Calculated properties

NaLiPbGeBr3Cl3 (space group R3), 2 + 2 superlattice; rSCAN (remark: doubtful: it includes the strain energy of another functional's geometry); formation energy -1.4 eV per atom
ordered Al0.5Ga0.5Te (space group #123), (3,3) superlattice; DFT (LDA) (remark: doubtful: it includes the strain energy of another functional's geometry); formation energy -0.3 eV per atom